Crystal & Symmetry & System & Functional & Remark & Result \\
\hline
TlInSn2Bi2 & Pm, No. 6 & - & HSE & doubtful & N(E) within ~0.4 eV of EF 0.422 states/eV per atom \\
VW4S6Se4 & P3m1, No. 156 & - & optB88-vdW & - & N(E) within ~0.4 eV of EF 0.512 states/eV per atom; spin polarization P close to the Fermi level 2.62 %; largest on-site spin moment 0.641 μ_B \\
Nb11V & Cmmm & - & GGA-PBEsol & - & N(E) within ~0.4 eV of EF 1.413 states/eV per atom \\
BaSr3Sc2O6 & C2, No. 5 & lattice fixed to that of BaSr3La2O6 & r²SCAN & - & N(E) within ~0.4 eV of EF 0.307 states/eV per atom \\
Ti3Ru5Al4 & Pmm2, No. 25 & - & r²SCAN & - & N(E) within ~0.4 eV of EF 0.448 states/eV per atom \\
In3TiSn2O6 & C2/c, No. 15 & - & r²SCAN & - & N(E) within ~0.4 eV of EF 0.169 states/eV per atom; E_rel (reference: C2/m ordering, 67% unlike pairs) -17.49 meV per atom \\
CdPbCu4O6 & Pmm2, No. 25 & lattice fixed to that of CaCdCu4O6 & DFT-LDA & - & N(E) within ~0.4 eV of EF 0.381 states/eV per atom \\
Hf2NbSnS8 & P2/m, No. 10 & under uniaxial strain of -1% in the [001] direction & HSE06+D3(BJ) & - & N(E) within ~0.4 eV of EF 0.181 states/eV per atom; strain energy 0.813 meV per atom; σ_uniaxial (tensile > 0) -1.393 GPa \\
TaW2 & P6_3/mmc, No. 194 & - & r²SCAN & - & N(E) within ~0.4 eV of EF 0.749 states/eV per atom \\
VTeS & P2/m & spins ferromagnetic & HISS & - & N(E) within ~0.4 eV of EF 0.187 states/eV per atom; spin polarization P close to the Fermi level 43.79 %; largest on-site spin moment 1.752 μ_B \\
Bi2SbS4 & Imma & -1% uniaxial strain along [100] & BEEF-vdW & - & N(E) within ~0.4 eV of EF 0.332 states/eV per atom \\
Ba2Nb5O9 & P4/mmm, No. 123 & (100)-plane biaxial strain: +1.5% & r²SCAN & - & N(E) within ~0.4 eV of EF 0.180 states/eV per atom; strain energy 7.443 meV per atom; avg. in-plane stress (+ = tension) 5.742 GPa \\